LAK on r2SCAN geometries run on amorphous oxide of In and Ga in the atomic ratio 1:2, Ga atom (bonded to 4 O; 3.25 Å from the defect) at an O vacancy (charge +2; the missing O was bonded to 1 In and 2 Ga; nearest metals Ga at 2.0 Å, Ga at 2.1 Å, In at 2.2 Å, Ga at 3.3 Å and Ga at 3.5 Å) (remark: such values missed their lab check; a learned potential made the glass) finished: nuclear quadrupole coupling constant C_Q of ⁷¹Ga = 15.8 MHz
HSE06 on r2SCAN geometries run on amorphous oxide of In and Ga in the atomic ratio 3:1, Ga atom (bonded to 5 O; to 6 O without the defect; 2.10 Å from the defect) at an O vacancy (charge 0; the missing O was bonded to 3 In and 1 Ga; nearest metals In at 1.8 Å, In at 2.0 Å, Ga at 2.1 Å, In at 2.7 Å and Ga at 3.7 Å) (remark: such values missed their lab check; a learned potential made the glass; it may ionize in a larger cell) finished: nuclear quadrupole coupling constant C_Q of ⁷¹Ga = 13.8 MHz
HSE06 on r2SCAN geometries run on amorphous phase of In-Ga-Zn-O with 3:2:1 cation stoichiometry, Ga atom (bonded to 5 O; 3.75 Å from the defect) at interstitial H (charge -1; as H on metal; nearest metals Ga at 1.5 Å, In at 2.3 Å, Ga at 3.4 Å, Ga at 3.7 Å and Zn at 3.8 Å) (remark: such values missed their lab check; a learned potential made the glass; usually not the lowest form at this charge; includes a lasting rearrangement of the glass) finished: nuclear quadrupole coupling constant C_Q of ⁷¹Ga = 13.9 MHz
LAK on r2SCAN geometries run on amorphous oxide of Ga and Zn in the atomic ratio 1:5, Ga atom (bonded to 4 O; 3.88 Å from the defect) at interstitial H (charge -1; as a hydroxyl; nearest metals Zn at 2.3 Å, Zn at 2.5 Å, Zn at 2.8 Å, Zn at 3.0 Å and Zn at 3.4 Å) (remark: such values missed their lab check; a learned potential made the glass; metals trap two of the electrons, and in HSE06 such forms are almost never as stable as charge +1; includes a lasting rearrangement of the glass) finished: nuclear quadrupole coupling constant C_Q of ⁷¹Ga = -6.3 MHz
LAK on r2SCAN geometries run on amorphous oxide of Ga and Zn in the atomic ratio 2:1, Ga atom (bonded to 4 O; 3.89 Å from the defect) at an O vacancy (charge +2; the missing O was bonded to 2 Ga and 1 Zn; nearest metals Ga at 2.0 Å, Ga at 2.4 Å, Zn at 2.9 Å, Ga at 3.0 Å and Zn at 3.7 Å) (remark: such values missed their lab check; a learned potential made the glass; includes a lasting rearrangement of the glass) finished: nuclear quadrupole coupling constant C_Q of ⁷¹Ga = -17.4 MHz
r²SCAN run on amorphous In-Ga-Zn oxide (In:Ga:Zn = 2:3:1), Ga atom (bonded to 4 O; 3.69 Å from the defect) at an O vacancy holding one H (charge +1; as H on metal; the missing O was bonded to 2 Ga and 1 Zn; nearest metals Ga at 1.7 Å, Ga at 1.7 Å, Zn at 2.6 Å, Ga at 3.5 Å and Zn at 3.5 Å) (remark: such values missed their lab check; a learned potential made the glass; includes a lasting rearrangement of the glass) finished: nuclear quadrupole coupling constant C_Q of ⁷¹Ga = 10.9 MHz, ηQ = 0.32
HSE06 on r2SCAN geometries run on amorphous phase of In-Ga-Zn-O with 1:4:1 cation stoichiometry, Ga atom (bonded to 5 O; 3.28 Å from the defect) at interstitial H (charge -1; as H on metal; nearest metals Ga at 1.5 Å, Ga at 2.6 Å, Ga at 2.6 Å, In at 2.9 Å and Zn at 3.2 Å) (remark: such values missed their lab check; a learned potential made the glass; usually not the lowest form at this charge; includes a lasting rearrangement of the glass) finished: nuclear quadrupole coupling constant C_Q of ⁷¹Ga = -21.0 MHz
LAK on r2SCAN geometries run on amorphous oxide of Ga and Zn in the atomic ratio 5:1, Ga atom (bonded to 4 O; 3.61 Å from the defect) at an O vacancy (charge 0; the missing O was bonded to 3 Ga; nearest metals Ga at 1.4 Å, Ga at 1.6 Å, Ga at 2.6 Å, Ga at 3.3 Å and Ga at 3.3 Å) (remark: such values missed their lab check; a learned potential made the glass; includes a lasting rearrangement of the glass; the sign means little, as η is near 1) finished: nuclear quadrupole coupling constant C_Q of ⁷¹Ga = 12.5 MHz
LAK on r2SCAN geometries run on amorphous phase of In-Ga-Zn-O with 3:1:2 cation stoichiometry, Ga atom (bonded to 4 O; 4.00 Å from the defect) at interstitial H (charge -1; as H on metal; nearest metals Zn at 1.6 Å, Zn at 1.8 Å, Zn at 3.0 Å, Zn at 3.6 Å and Ga at 3.7 Å) (remark: such values missed their lab check; a learned potential made the glass; usually not the lowest form at this charge; includes a lasting rearrangement of the glass) finished: nuclear quadrupole coupling constant C_Q of ⁷¹Ga = -14.7 MHz
r²SCAN run on amorphous phase of In-Ga-Zn-O with 2:1:2 cation stoichiometry, Ga atom (bonded to 4 O; 3.30 Å from the defect) at an O vacancy with one H 2.9 Å away (charge -1; as H on metal; the missing O was bonded to 2 Ga and 1 Zn; the metals nearest to the vacant site are In at 2.1 Å, In at 2.1 Å, Zn at 2.2 Å, Zn at 3.3 Å and Ga at 3.4 Å) (remark: such values missed their lab check; a learned potential made the glass; it may ionize in a larger cell; metals trap two of the electrons, and in HSE06 such forms are almost never as stable as charge +1; includes a lasting rearrangement of the glass) finished: nuclear quadrupole coupling constant C_Q of ⁷¹Ga = -19.4 MHz, ηQ = 0.28
r²SCAN run on glassy Ga₂O₃, Ga atom (bonded to 4 O; 3.96 Å from the defect) at an O vacancy (charge 0; the missing O was bonded to 4 Ga; nearest metals Ga at 1.2 Å, Ga at 1.7 Å, Ga at 2.2 Å, Ga at 2.5 Å and Ga at 3.5 Å) (remark: such values missed their lab check; a learned potential made the glass) finished: nuclear quadrupole coupling constant C_Q of ⁷¹Ga = 10.9 MHz, ηQ = 0.22
r²SCAN run on amorphous phase of In-Ga-Zn-O with 1:2:1 cation stoichiometry, Ga atom (bonded to 4 O; 3.61 Å from the defect) at interstitial H (charge +1; as a hydroxyl; nearest metals Ga at 2.4 Å, Ga at 2.5 Å, Zn at 2.9 Å, In at 3.1 Å and Ga at 3.2 Å) (remark: such values missed their lab check; a learned potential made the glass) finished: nuclear quadrupole coupling constant C_Q of ⁷¹Ga = -7.1 MHz, ηQ = 0.64
HSE06 on r2SCAN geometries run on amorphous phase of In-Ga-Zn-O with 1:3:2 cation stoichiometry, Ga atom (bonded to 4 O; 3.49 Å from the defect) at an O vacancy (charge 0; the missing O was bonded to 2 Ga and 2 Zn; nearest metals Zn at 1.5 Å, Ga at 1.5 Å, Zn at 2.3 Å, Ga at 2.3 Å and Ga at 3.5 Å) (remark: such values missed their lab check; a learned potential made the glass) finished: nuclear quadrupole coupling constant C_Q of ⁷¹Ga = -21.0 MHz
r²SCAN run on amorphous In-Ga oxide (In:Ga = 1:5), Ga atom (bonded to 4 O at 1.83 to 1.88 Å), defect-free, quenched sample 7 (remark: such values missed their lab check; a learned potential made the glass; the sign means little, as η is near 1) finished: nuclear quadrupole coupling constant C_Q of ⁷¹Ga = -7.6 MHz, ηQ = 0.90
r²SCAN run on amorphous oxide of Ga and Zn in the atomic ratio 1:1, Ga atom (bonded to 4 O at 1.84 to 1.89 Å), no defects, quench #6 (remark: such values missed their lab check; a learned potential made the glass; the sign means little, as η is near 1) finished: nuclear quadrupole coupling constant C_Q of ⁷¹Ga = 12.2 MHz, ηQ = 0.99
HSE06 on r2SCAN geometries run on amorphous oxide of In and Ga in the atomic ratio 1:1, Ga atom (bonded to 4 O; to 5 O without the defect; 2.17 Å from the defect) at an O vacancy (charge +2; the missing O was bonded to 3 Ga; nearest metals Ga at 2.2 Å, Ga at 2.2 Å, Ga at 2.8 Å, Ga at 2.9 Å and Ga at 3.5 Å) (remark: such values missed their lab check; a learned potential made the glass) finished: nuclear quadrupole coupling constant C_Q of ⁷¹Ga = -11.2 MHz
r²SCAN run on amorphous oxide of Ga and Zn in the atomic ratio 1:2, Ga atom (bonded to 4 O at 1.82 to 1.85 Å), no defects, quench #4 (remark: such values missed their lab check; a learned potential made the glass) finished: nuclear quadrupole coupling constant C_Q of ⁷¹Ga = 7.5 MHz, ηQ = 0.25
HSE06 on r2SCAN geometries run on amorphous phase of In-Ga-Zn-O with 2:1:3 cation stoichiometry, Ga atom (bonded to 4 O at 1.80 to 1.90 Å), no defects, quench #5 (remark: such values missed their lab check; a learned potential made the glass) finished: nuclear quadrupole coupling constant C_Q of ⁷¹Ga = 19.7 MHz
r²SCAN run on amorphous In-Ga-Zn oxide (In:Ga:Zn = 1:3:6), Ga atom (bonded to 4 O; 3.05 Å from the defect) at an O vacancy (charge 0; the missing O was bonded to 1 Ga and 3 Zn; nearest metals Zn at 1.5 Å, Ga at 2.2 Å, Zn at 2.4 Å, Zn at 2.6 Å and Ga at 3.1 Å) (remark: such values missed their lab check; a learned potential made the glass; it may ionize in a larger cell) finished: nuclear quadrupole coupling constant C_Q of ⁷¹Ga = -16.0 MHz, ηQ = 0.83
r²SCAN run on glassy InGaZnO₄, Ga atom (bonded to 4 O; 3.90 Å from the defect) at an O vacancy holding one H (charge -1; as H on metal; the missing O was bonded to 2 Ga and 1 Zn; nearest metals Ga at 1.5 Å, Ga at 1.5 Å, Zn at 2.0 Å, Zn at 3.8 Å and In at 3.8 Å) (remark: such values missed their lab check; a learned potential made the glass; metals trap two of the electrons, and in HSE06 such forms are almost never as stable as charge +1) finished: nuclear quadrupole coupling constant C_Q of ⁷¹Ga = -8.3 MHz, ηQ = 0.41
LAK on r2SCAN geometries run on amorphous phase of In-Ga-Zn-O with 1:1:4 cation stoichiometry, Ga atom (bonded to 4 O; 3.49 Å from the defect) at an O vacancy (charge 0; the missing O was bonded to 3 Zn; nearest metals Zn at 1.6 Å, Zn at 1.7 Å, Zn at 2.1 Å, Zn at 3.0 Å and Zn at 3.0 Å) (remark: such values missed their lab check; a learned potential made the glass) finished: nuclear quadrupole coupling constant C_Q of ⁷¹Ga = -12.1 MHz
r²SCAN run on amorphous oxide of In and Ga in the atomic ratio 2:1, Ga atom (bonded to 4 O; 2.88 Å from the defect) at an O vacancy (charge +2; the missing O was bonded to 2 In and 1 Ga; nearest metals In at 2.2 Å, In at 2.2 Å, Ga at 2.9 Å, In at 3.1 Å and Ga at 3.2 Å) (remark: such values missed their lab check; a learned potential made the glass) finished: nuclear quadrupole coupling constant C_Q of ⁷¹Ga = -13.7 MHz, ηQ = 0.78